First-principles data

compound & symmetry & functional & RPA underestimation of the cohesive energy [eV/atom] \\
\hline
BaSr2MgSi2O8 & P-3m1 & derived from diffusion Monte Carlo on cohesion (with LDA's fixed nodes) and from the RPA on formation and cohesion (on r2SCAN's orbitals) & 0.22 \\
Al2BaTe2Se2 & Cccm & derived from diffusion Monte Carlo on cohesion (with LDA's fixed nodes) and from the RPA on formation and cohesion (on r2SCAN's orbitals) & 0.24 \\